Simulation summary

Task: estimate the RPBE//rev-vdW-DF2 result for CH3C(CH2)(CH3)N(ads) → CH3C(CH3)N(ads) + CH2(ads) on Mo(111).
Answer: activation barrier from the adsorbed reactant 0.56 eV

Q: What does r²SCAN+rVV10//rev-vdW-DF2 give for Rh–acac bond cleavage in Rh(acac)2 adsorbed on Rh(211) yielding surface-bound Rh(acac) and acac fragments (acac: acetylacetonate) (remark: the same calculation in rev-vdW-DF2 missed its lab check; the slab's lower magnetic state isn't used)?
A: The activation barrier from the adsorbed reactant is 0.44 eV.

Task: estimate the optB88-vdW//rev-vdW-DF2 result for CH2C(O)CHC(C)O(a) → CH2C(O)CHCO(a) + C(a) on the ruthenium (0001) surface (remark: the same calculation in rev-vdW-DF2 missed its lab check).
Answer: activation barrier from the adsorbed reactant 0.81 eV